When MnFe2Co4Ni5 (Pmmm) (at 8 GPa) is calculated with PBEsol, the DOS within ~0.4 eV of E_F is 1.049 states/eV per atom, the spin polarization near E_F is -6.59 % and the max. atomic spin moment m_s is 2.641 μB.

We ran LDA on Cr5Te8 (P-3m1, no. 164) (at 0.5 GPa) and found that its DOS within ~0.4 eV of E_F is 0.464 states/eV per atom, its spin polarization near E_F is 58.80 % and its max. atomic spin moment m_s is 3.249 μB.

We ran r2SCAN on CuInNi (P3m1, no. 156) (at 5 GPa) and found that its DOS within ~0.4 eV of E_F is 0.464 states/eV per atom.

When CaFe2Se4 (I41/amd) is calculated with AM05, the DOS within ~0.4 eV of E_F is 1.028 states/eV per atom and the max. atomic spin moment m_s is 1.803 μB.